Simulation summary

With DFT-PBEsol, we obtain for monoclinic MgZnSSe (Pm) (-0.8% (001) biaxial strain) an ε_s of 8.3.
With r2SCAN+D4, we obtain for triclinic C6H6Al2F2O4 (P-1) an ε_s of 4.4.
Calculations on triclinic AlPTe2Se2 (P1) with DFT-PBEsol (remark: doubtful) yield an ε_s of 16.9.
With DFT-PBEsol, we obtain for RbLiSe (P4/nmm) (-2.4% uniaxial strain along [100]) an ε_s of 8.3.